| Compound | Symmetry | Case | Functional | Remark | Result |
|---|---|---|---|---|---|
| tungsten vanadium oxide (WV2O6) | P42/mnm, no. 136 | - | PBEsol+DMFT | - | largest lasting moment of a d shell in the paramagnet 1.910 μB; largest instantaneous moment of a d shell 2.154 μB |
| HgAg2SiSe3Te(010) surface | Cm, no. 8 | 12.5 Å slab | GGA-PBEsol | - | electron affinity 4.76 eV |
| Bi2SbTe | R-3m | (10-10) surface, 8.0 Å film | r2SCAN meta-GGA | doubtful: it includes the strain energy of another functional's geometry | surface energy 0.30 J/m2 |
| rubidium lanthanum thallium iodide (RbLaTl2I6) | R3, no. 146 | point defect La_Tl× (site 1 of 2), pure-element reservoirs, 30-atom supercell | SevenNet-l3i5 (machine-learned potential) | - | formation energy -1.22 eV |
| Zn4CdS2Te3 | Cm, no. 8 | point defect V_Zn× (site 1 of 4), pure-element reservoirs, 30-atom supercell | GGA-PBEsol | - | formation energy 2.30 eV |
| titanium zinc germanide (Ti2ZnGe3) | Amm2, no. 38 | - | r2SCAN meta-GGA | - | formation energy -0.40 eV/atom |
| Nb-W-Mn compound Nb5WMn4 | P4/mmm, no. 123 | (110) slab, 8.7 Å slab | GGA-PBEsol | - | computed band gap 0.00 eV |
| Ga3In2BAs6 | Pm, no. 6 | - | PET-OMAD-S (machine-learned potential) | doubtful: the cell and its end members may not have kept one structure | energy of mixing from In5BAs6 and Ga5BAs6 in the Pm structure 16.75 meV/atom |
| Y-Cu-Ga compound Y2CuGa | P4/mmm, no. 123 | point defect Li_Ga, 1 in every 8 substituted | AM05 | doubtful: it includes the strain energy of another functional's geometry | substitution energy 1.26 eV |
| zirconium titanium carbide (Zr5TiC6) | C2/m, no. 12 | (100) slab, 6.9 Å slab | r2SCAN meta-GGA | - | mean distance to the nearest neighbour 2.235 Å; distance between the film's outermost nuclei 4.574 Å; shortest distance between two atoms 2.209 Å |
| Re2Mo2S5Te2Se | Pm, no. 6 | - | HSE06+D3(BJ) | - | volume 18.2 Å³/atom |
| Ti-Mo-Al compound Ti2MoAl | P4/mmm, no. 123 | (110) slab, 6.8 Å slab | r2SCAN meta-GGA | - | computed band gap 0.00 eV |
| Co-Zn-Al compound Co4ZnAl5 | P4/mmm, no. 123 | (110) slab, 8.0 Å slab | GGA-PBEsol | - | surface energy 1.98 J/m2 |
| PdAl | P213 | Si substituting for Al, 1 in 16 | r2SCAN meta-GGA | - | lattice constant a 4.858 Å; mean distance from the doped site to its 7 nearest neighbours 2.562 Å; change in volume per atom -0.382 % |
| Hf-Fe-Al compound Hf5Fe4Al | P4/mmm, no. 123 | (110) slab, 8.8 Å slab | HSE06 hybrid DFT | - | net magnetic moment 0.36 μB/atom |
| Al5In3P6Sb2 | Cm, no. 8 | point defect Cu_i×, 48-atom supercell | r2SCAN meta-GGA | - | largest shift of a host atom 2.203 Å |
| strontium iridium cobalt boride (SrIrCoB2) | I-4m2, no. 119 | (100) slab, 5.6 Å slab | HSE12s | - | density of states within about 0.2 eV of the Fermi level 0.356 states/eV per atom |
| Lu2GeSiO7 | Cm, no. 8 | point defect Cu_i×, 33-atom supercell | HSE06 hybrid DFT | doubtful | computed widest gap near the Fermi level 2.182 eV |
| palladium indium sulfide (Pd3In2S2) | R-3m, no. 166 | point defect V_In× (6-fold site), 28-atom supercell | r2SCAN meta-GGA | - | mean outward shift of the defect site's first shell of neighbours 0.096 Å; largest shift of a host atom 0.110 Å |
| Sn4SeS4 | I4/m | - | r2SCAN meta-GGA | - | formation energy -0.39 eV/atom |
| Pb2Mg2S3Se | Pm, no. 6 | point defect Br_S (site 3 of 3), 1 in every 12 substituted | r2SCAN meta-GGA | - | substitution energy 0.97 eV |
| LiNi2P2 | I4/mmm | Mg substituting for Li, 1 in 5 | WC | - | density of states within about 0.4 eV of the Fermi level 0.501 states/eV per atom |
| AlInPAs(100) surface | Pmm2, no. 25 | 10.2 Å slab | DFT-LDA | doubtful: it includes the strain energy of another functional's geometry | surface energy 0.88 J/m2 |
| Zr-Co-Sn compound Zr2Co2Sn | Cmmm, no. 65 | - | r2SCAN meta-GGA | - | lattice constant a 3.961 Å; lattice constant b 13.46 Å; lattice constant c 3.269 Å; density 7.986 g/cm³; mean distance to the nearest neighbour 2.583 Å; shortest distance between two atoms 2.553 Å |